| Formula | Space group | Functional | Result |
|---|---|---|---|
| orthorhombic Ba2YInO5 | Cmc2_1 | r2SCAN shifted to the HSE06 gap | refractive index at long wavelengths 1.96; electronic permittivity 3.83; refractive index at 589 nm 2.00; birefringence at long wavelengths 0.044; birefringence at 589 nm 0.049; Abbe number 32 |
| LaPrBr5 | P21/m | r2SCAN+rVV10 shifted to the HSE06 gap | refractive index at long wavelengths 2.34; electronic permittivity 5.46; refractive index at 589 nm 2.29; birefringence at long wavelengths 0.368; birefringence at 589 nm 0.371; onset of direct absorption at 1 per μm 1.13 eV |
| C18H14O2 | P-1 | r2SCAN+rVV10 shifted to the HSE06 gap | refractive index at long wavelengths 1.92; electronic permittivity 3.69; refractive index at 589 nm 2.03; birefringence at long wavelengths 0.499; birefringence at 589 nm 0.625; Abbe number 9.4 |
| CsCr2Cl6 | P-31m | r2SCAN+U+rVV10 shifted to the HSE06 gap | refractive index at long wavelengths 2.38; electronic permittivity 5.66; refractive index at 589 nm 1.80; birefringence at long wavelengths 1.438; birefringence at 589 nm 0.214; onset of direct absorption at 1 per μm 0.56 eV |
| rhombohedral KRuO3 | R-3 | r2SCAN shifted to the HSE06 gap | refractive index at long wavelengths 2.43; electronic permittivity 5.92; refractive index at 589 nm 2.86; birefringence at long wavelengths 0.539; birefringence at 589 nm 0.874; onset of direct absorption at 1 per μm 2.22 eV |
| orthorhombic Na2LiVS4 | Pmn2_1 | r2SCAN shifted to the HSE06 gap | refractive index at long wavelengths 2.30; electronic permittivity 5.27; refractive index at 589 nm 2.62; birefringence at long wavelengths 0.019; birefringence at 589 nm 0.021; onset of direct absorption at 1 per μm 2.43 eV |
| triclinic C15H13KN2OS2 | P-1 | r2SCAN+rVV10 shifted to the HSE06 gap | refractive index at long wavelengths 1.87; electronic permittivity 3.50; refractive index at 589 nm 1.95; birefringence at long wavelengths 0.444; birefringence at 589 nm 0.539; Abbe number 14 |
| MnSeO4·H2O | C2/c | r2SCAN+U shifted to the HSE06 gap | refractive index at long wavelengths 1.70; electronic permittivity 2.90; refractive index at 589 nm 1.73; birefringence at long wavelengths 0.088; birefringence at 589 nm 0.095; Abbe number 41 |
| monoclinic Cs3Ce2AgSe6 | C2/m | r2SCAN+rVV10 shifted to the HSE06 gap | refractive index at long wavelengths 2.56; electronic permittivity 6.56; refractive index at 589 nm 2.10; birefringence at long wavelengths 0.321; birefringence at 589 nm 0.650; onset of direct absorption at 1 per μm 1.62 eV |
| rhombohedral Na3Sc3PaSe8 | R-3m | r2SCAN+rVV10 shifted to the HSE06 gap | refractive index at long wavelengths 2.43; electronic permittivity 5.91; refractive index at 589 nm 2.39; birefringence at long wavelengths 0.251; birefringence at 589 nm 0.131; onset of direct absorption at 1 per μm 1.64 eV |
| orthorhombic Sr7HfN6 | Pbcn | r2SCAN shifted to the HSE06 gap | refractive index at long wavelengths 2.36; electronic permittivity 5.58; refractive index at 589 nm 2.58; birefringence at long wavelengths 0.018; birefringence at 589 nm 0.050; onset of direct absorption at 1 per μm 2.41 eV |
| SrTcN3 | C2/c | r2SCAN shifted to the HSE06 gap | refractive index at long wavelengths 2.63; electronic permittivity 6.92; refractive index at 589 nm 2.97; birefringence at long wavelengths 0.178; birefringence at 589 nm 0.328; onset of direct absorption at 1 per μm 2.61 eV |